Formula, Space group, Theory, Result
hexagonal AlC2Mo4Sn, "P-6m2, no. 187", DFT (r2SCAN), calculated density 8.200 g cm⁻³; mean NN distance 2.303 Å; unit cell dimension a 3.104 Å; cell parameter along the c axis 13.43 Å; mean distance d_avg of the 3 nearest atoms from the Mo site 2.122 Å
cubic CoCuSnTi, "F-43m, no. 216", DFT (r2SCAN), calculated density 8.452 g cm⁻³; mean NN distance 2.642 Å; unit cell dimension a 6.102 Å; mean distance d_avg of the 8 nearest atoms from the Co site 2.642 Å
MgZn7S4O4, Cm, DFT (r2SCAN), calculated density 4.543 g cm⁻³; mean NN distance 2.069 Å; unit cell dimension a 12.08 Å; length of lattice vector b 7.082 Å; cell parameter along the c axis 5.762 Å; conventional-cell β 90.46 degrees
monoclinic CsHTe3, "P2_1, no. 4", DFT (r2SCAN), calculated density 4.192 g cm⁻³; mean NN distance 2.528 Å; unit cell dimension a 5.971 Å; length of lattice vector b 9.628 Å; cell parameter along the c axis 7.715 Å; conventional-cell β 112.7 degrees